Calculated properties

r2SCAN+rVV10 run on polar Pca2₁ Hf₀.₅Zr₀.₅O₂ containing Be on 3.12% of cation sites together with compensating O-site vacancies on 1.56% of O sites, stress-free, single Zr₁₆Hf₁₅BeO₆₃ special quasirandom structure, collective polarization reversal through the Pbcm intermediate with oxygen crossing the cation planes (remark: not checked against measurements) finished: polarisation switching barrier = 143.0 meV per formula unit, energy of the switched state relative to the initial state, with the dopant sites unchanged = 1.0 meV per formula unit, Psp (half the switching charge along c) = 71.3 μC/cm²
r2SCAN meta-GGA run on polar Pca2₁ HfO₂ containing Ni on 9.38% of cation sites together with compensating O-site vacancies on 4.69% of O sites, stress-free, single Hf₂₉Ni₃O₆₁ special quasirandom structure, collective polarization reversal through the Pbcm intermediate with oxygen crossing the cation planes (remark: not checked against measurements) finished: polarisation switching barrier = 177.6 meV per formula unit, energy of the switched state relative to the initial state, with the dopant sites unchanged = 44.5 meV per formula unit, Psp (half the switching charge along c) = 72.3 μC/cm²
DFT (PBEsol) run on Ce-doped polar orthorhombic ZrO₂ (Pca2₁) with Ce on 6.25% of cation sites, (111) epitaxial film, biaxial strain of -3%, alloy modelled by one Zr₃₀Ce₂O₆₄ SQS, spatially uniform switching by oxygen transit through the metal planes, via Pbcm (remark: not checked against measurements) finished: polarisation switching barrier = 108.2 meV per formula unit, energy of the switched state relative to the initial state, with the dopant sites unchanged = 8.0 meV per formula unit, Psp (half the switching charge along c) = 66.2 μC/cm²
DFT (PBEsol) run on Zn-V co-doped wurtzite AlN with 16.7% Zn and 8.33% V on the cation sites, stress-free, one Al₃₆Zn₈V₄N₄₈ SQS, homogeneous ferroelectric reversal along the path through the layered-hexagonal nonpolar reference (remark: not checked against measurements; a structure has almost no gap, so the k-mesh may be too coarse) finished: polarisation switching barrier = 189.9 meV per formula unit, energy of the switched state relative to the initial state, with the dopant sites unchanged = 3.8 meV per formula unit
HSE06 on r2SCAN+rVV10 geometries run on polar orthorhombic (Pca21) Hf0.5Zr0.5O2 with Sn on 12.5% of the cation sites, stress-free, one quasi-random Hf14Zr14Sn4O64 cell, uniform polarization reversal with the polar and spacer layers swapping roles (remark: not checked against measurements; may be too low, as this method's own top may lie elsewhere) finished: polarisation switching barrier = 8.0 meV per formula unit
HSE06 on r2SCAN+rVV10 geometries run on polar orthorhombic (Pca21) ZrO2 with Nb on 12.5% of the cation sites and compensating vacancies on 3.12% of the cation sites, stress-free, one quasi-random Zr27Nb4O64 cell, uniform polarization reversal with oxygen crossing the cation planes, through Pbcm (remark: not checked against measurements) finished: polarisation switching barrier = 162.9 meV per formula unit
HSE06 on r2SCAN+rVV10 geometries run on polar orthorhombic (Pca21) ZrO2 with Gd on 12.5% of the cation sites, Si on 6.25% of the cation sites and compensating vacancies on 3.12% of the O sites, stress-free, one quasi-random Zr26Gd4Si2O62 cell, uniform polarization reversal with oxygen crossing the cation planes, through Pbcm (remark: not checked against measurements; the polar phase is strongly distorted) finished: polarisation switching barrier = 195.1 meV per formula unit
HSE06 on r2SCAN+rVV10 geometries run on Zn-Si co-doped wurtzite AlN with 8.33% Zn and 8.33% Si on the cation sites, (0001)-oriented film at +2% biaxial strain, single Al₄₀Zn₄Si₄N₄₈ special quasirandom structure, lowest unconstrained polarization-switching path found for 48 formula units (remark: not checked against measurements) finished: polarisation switching barrier = 78.9 meV per formula unit
r2SCAN meta-GGA run on GaN in the B4 (wurtzite) structure, (0001) layer, 0% biaxial strain, lowest polarization-inversion path found with no constraint on the path, 48 formula units (remark: not checked against measurements) finished: polarisation switching barrier = 121.4 meV per formula unit
r2SCAN+rVV10 run on Si-doped polar orthorhombic HfO₂ (Pca2₁) with Si on 6.25% of cation sites, (111) epitaxial film, biaxial strain of +1%, alloy modelled by one Hf₃₀Si₂O₆₄ SQS, spatially uniform switching by oxygen transit through the metal planes, via Pbcm (remark: not checked against measurements) finished: polarisation switching barrier = 206.4 meV per formula unit, energy of the switched state relative to the initial state, with the dopant sites unchanged = 3.8 meV per formula unit, Psp (half the switching charge along c) = 83.4 μC/cm², Ps (⊥ film plane) = 48.3 μC/cm²
HSE06 on r2SCAN+rVV10 geometries run on orthorhombic Pca2₁ HfO₂, (001) film, -2% biaxial strain, homogeneous switching via Pbcm with O crossing the cation planes (remark: not checked against measurements) finished: polarisation switching barrier = 188.9 meV per formula unit
HSE06 on r2SCAN+rVV10 geometries run on AlN (wurtzite), In content 8.33% of cation sites, (0001) film, 0% biaxial strain, Al₄₄In₄N₄₈ SQS cell, homogeneous polarization switching via the h-BN-like structure (remark: not checked against measurements) finished: polarisation switching barrier = 468.6 meV per formula unit
DFT-LDA run on wurtzite Al0.75Sc0.25N with La on 8.33% of the cation sites, (0001) film at +3% biaxial strain, one quasi-random Al32Sc12La4N48 cell, lowest unconstrained path found for polarization reversal in 48 formula units (remark: not checked against measurements) finished: polarisation switching barrier = 43.7 meV per formula unit
DFT-LDA run on Pca21-phase ZrO₂ in which Ce fills adjacent cation planes normal to b in turn, on 12.5% of the cation sites, homogeneous switching, Pca2_1 → Pbcm → Pca2_1 with O crossing the cation planes, stress-free Zr₂₈Ce₄O₆₄ cell (remark: not checked against measurements) finished: polarisation switching barrier = 134.7 meV per formula unit, energy of the switched state relative to the initial state, with the dopant sites unchanged = -0.3 meV per formula unit, Psp (half the switching charge along c) = 73.6 μC/cm²
HSE06 on r2SCAN+rVV10 geometries run on Mg-Ta co-doped wurtzite AlN with 25% Mg and 12.5% Ta on the cation sites, (0001)-oriented film at 0% biaxial strain, single Al₃₀Mg₁₂Ta₆N₄₈ special quasirandom structure, lowest unconstrained polarization-switching path found for 48 formula units (remark: not checked against measurements) finished: polarisation switching barrier = 59.0 meV per formula unit
HSE06 on r2SCAN+rVV10 geometries run on polar orthorhombic (Pca21) HfO2 with Ti on 6.25% of the cation sites, stress-free, one quasi-random Hf30Ti2O64 cell, uniform polarization reversal with the polar and spacer layers swapping roles (remark: not checked against measurements; may be too low, as this method's own top may lie elsewhere) finished: polarisation switching barrier = 25.6 meV per formula unit
DFT-LDA run on polar orthorhombic (Pca21) Hf0.5Zr0.5O2 with Sc on 6.25% of the cation sites and compensating vacancies on 1.56% of the O sites, (001) film at +3% biaxial strain, one quasi-random Hf15Zr15Sc2O63 cell, lowest unconstrained path found for polarization reversal in 32 formula units (remark: not checked against measurements; the path passes a structure below both polar states; its saddle is one of uniform reversal) finished: polarisation switching barrier = 10.1 meV per formula unit
HSE06 on r2SCAN+rVV10 geometries run on Mg-Si co-doped wurtzite AlN with 4.17% Mg and 4.17% Si on the cation sites, stress-free, one Al₄₄Mg₂Si₂N₄₈ SQS, homogeneous ferroelectric reversal along the path through the layered-hexagonal nonpolar reference (remark: not checked against measurements) finished: polarisation switching barrier = 229.3 meV per formula unit
HSE06 on r2SCAN+rVV10 geometries run on GaN (wurtzite), Lu content 16.7% of cation sites, (0001) film, -1% biaxial strain, Ga₄₀Lu₈N₄₈ SQS cell, homogeneous polarization switching via the h-BN-like structure (remark: not checked against measurements) finished: polarisation switching barrier = 509.0 meV per formula unit
HSE06 on r2SCAN+rVV10 geometries run on wurtzite AlN with B on 8.33% of the cation sites, (0001) film at 0% biaxial strain, one quasi-random Al44B4N48 cell, lowest unconstrained path found for polarization reversal in 48 formula units (remark: not checked against measurements) finished: polarisation switching barrier = 82.4 meV per formula unit
r2SCAN meta-GGA run on Nb,N-codoped polar orthorhombic ZrO₂ (Pca2₁) with Nb on 3.12% of cation sites and N on 1.56% of anion sites, stress-free, single Zr₃₁NbO₆₃N special quasirandom structure, collective polarization reversal through the Pbcm intermediate with oxygen crossing the cation planes (remark: not checked against measurements) finished: polarisation switching barrier = 140.0 meV per formula unit, energy of the switched state relative to the initial state, with the dopant sites unchanged = 5.2 meV per formula unit, Psp (half the switching charge along c) = 67.6 μC/cm²
DFT-LDA run on wurtzite GaN with Gd on 16.7% of the cation sites, (0001) film at 0% biaxial strain, one quasi-random Ga40Gd8N48 cell, uniform polarization reversal through the layered hexagonal structure (remark: not checked against measurements) finished: polarisation switching barrier = 455.4 meV per formula unit, energy of the switched state relative to the initial state, with the dopant sites unchanged = 4.2 meV per formula unit
DFT-LDA run on Ga₀.₇₅Sc₀.₂₅N (wurtzite), Y content 12.5% of cation sites, stress-free, one Ga₃₀Sc₁₂Y₆N₄₈ SQS, homogeneous ferroelectric reversal along the path through the layered-hexagonal nonpolar reference (remark: not checked against measurements) finished: polarisation switching barrier = 168.3 meV per formula unit, energy of the switched state relative to the initial state, with the dopant sites unchanged = 3.8 meV per formula unit
r2SCAN+rVV10 run on polar Pca2₁ ZrO₂ containing Ba on 3.12% of cation sites together with compensating O-site vacancies on 1.56% of O sites, biaxially strained (0%) (001) film, single Zr₃₁BaO₆₃ SQS, coherent polarization reversal by exchange of the polar and nonpolar spacer layers (remark: not checked against measurements) finished: polarisation switching barrier = 55.3 meV per formula unit, energy of the switched state relative to the initial state, with the dopant sites unchanged = 29.2 meV per formula unit, Psp (half the switching charge along c) = 48.7 μC/cm²
HSE06 on r2SCAN+rVV10 geometries run on polar Pca2₁ ZrO₂ containing Sc on 6.25% of cation sites together with compensating O-site vacancies on 1.56% of O sites, biaxially strained (+1%) (111) film, single Zr₃₀Sc₂O₆₃ SQS, coherent polarization reversal by exchange of the polar and nonpolar spacer layers (remark: not checked against measurements) finished: polarisation switching barrier = 28.3 meV per formula unit
r2SCAN meta-GGA run on polar orthorhombic (Pca21) HfO2 with Mg on 3.12% of the cation sites and compensating vacancies on 1.56% of the O sites, (001) film at -3% biaxial strain, one quasi-random Hf31MgO63 cell, uniform polarization reversal through the tetragonal structure (remark: not checked against measurements) finished: polarisation switching barrier = 75.5 meV per formula unit, energy of the switched state relative to the initial state, with the dopant sites unchanged = 13.1 meV per formula unit, Psp (half the switching charge along c) = 57.7 μC/cm²
HSE06 on r2SCAN+rVV10 geometries run on polar Pca2₁ Hf₀.₅Zr₀.₅O₂ containing In on 12.5% of cation sites together with compensating O-site vacancies on 3.12% of O sites, σ = 0, Hf₁₄Zr₁₄In₄O₆₂ SQS (one configuration), homogeneous P reversal through P4_2/nmc (remark: not checked against measurements; the tetragonal structure is distorted) finished: polarisation switching barrier = 29.4 meV per formula unit
r2SCAN+rVV10 run on wurtzite GaN with Sc on 4.17% of the cation sites, stress-free, one quasi-random Ga46Sc2N48 cell, uniform polarization reversal through the layered hexagonal structure (remark: not checked against measurements) finished: polarisation switching barrier = 450.7 meV per formula unit, energy of the switched state relative to the initial state, with the dopant sites unchanged = 0.0 meV per formula unit
HSE06 on r2SCAN+rVV10 geometries run on Y- and Ta-codoped o-Hf₀.₅Zr₀.₅O₂ (Pca2₁), Y at 3.12% and Ta at 3.12% of the cation sublattice, fully relaxed, one Hf₁₅Zr₁₅YTaO₆₄ SQS, lowest unconstrained polarization switching pathway found for 32 f.u. (remark: not checked against measurements) finished: polarisation switching barrier = 50.7 meV per formula unit
HSE06 on r2SCAN+rVV10 geometries run on AlN (wurtzite), La content 8.33% of cation sites, stress-free, one Al₄₄La₄N₄₈ SQS, homogeneous ferroelectric reversal along the path through the layered-hexagonal nonpolar reference (remark: not checked against measurements) finished: polarisation switching barrier = 268.7 meV per formula unit
HSE06 on r2SCAN+rVV10 geometries run on Zn,O-codoped wurtzite AlN with 8.33% of the cation sites occupied by Zn and 8.33% of the anion sites by O, stress-free, one Al₄₄Zn₄N₄₄O₄ SQS, homogeneous ferroelectric reversal along the path through the layered-hexagonal nonpolar reference (remark: not checked against measurements) finished: polarisation switching barrier = 223.7 meV per formula unit
HSE06 on r2SCAN+rVV10 geometries run on GaN (wurtzite), Sc content 8.33% of cation sites, (0001) film, -1% biaxial strain, Ga₄₄Sc₄N₄₈ SQS cell, homogeneous polarization switching via the h-BN-like structure (remark: not checked against measurements) finished: polarisation switching barrier = 565.8 meV per formula unit